Calculated properties

Calculations on Ba2 Co1 Cu1 O6 [#164] with DFT-PBEsol (remark: doubtful: the cell and its end members may not have kept one structure) yield a formation energy referenced to the P63/mmc phases of BaCoO<sub>3</sub> and BaCuO<sub>3</sub> of 3.279 meV per atom.